crystal; symmetry; case; method; remark; result
Nb2GaN; P63/mmc; (11-20) surface, 7.8 Å film; GGA-PBEsol; -; E_surf 2.14 J m⁻²
wolframite-type ScTaO4; P2/c; Se substituting for Sc, 1 in 4; DFT-LDA; -; "total spin magnetic moment of the cell 1 μ_B; highest spin moment of any atom 0.426 μ_B"
Au3 Pd1; Pmm2; H_{i}^0 defect, 32 atoms per supercell; r2SCAN+SOC; -; average DOS within approximately ±0.4 eV of the Fermi level 0.327 states/eV per atom
Sb3AsS6; Pmc21; -; vdW-DF2; -; ΔH_f -0.34 eV atom⁻¹
Bi3 O16 Sb1 V4; P2; -; r2SCAN meta-GGA; doubtful: two programs disagree under PBEsol; electron band mass 1.53 mₑ
Ni1 Sc3 Zn2; P4/mmm; -; PBEsol+DMFT; -; "max. long-lived d moment (PM state) 0.057 μ_B; instantaneous d-shell moment (maximum over sites) 1.015 μ_B; quasiparticle mass enhancement 1/Z 1.048"
ordered TiPtS1.5Se2.5; Pm; P_{S} defect (site 3 of 3), 1 in every 6 substituted; DFT-LDA; -; average DOS within approximately ±0.4 eV of the Fermi level 0.342 states/eV per atom
1T-TiS2; P-3m1; Au substituting for Ti, 1 in 9; rev-vdW-DF2; doubtful: it includes the strain energy of another functional's geometry; energy of substitution 5.46 eV
Sb2 Sr2 Te1(100) surface; I4/mmm; slab thickness = 8.6 Å; r2SCAN+SOC; -; calculated direct gap E_g,dir 0.535 eV
Se2 Te1; C2; 2D sheet, 1L; HISS; -; calculated E_g 2.87 eV
Ag1 Cu5 Ni2(110) surface; Pmm2; slab thickness = 8.3 Å; GAM; -; WF 4.58 eV
cerium(IV) oxide (CeO2); -; film with its surfaces parallel to the (111) planes, thickness ≈ 9 Å; HISS; -; calculated E_g 4.19 eV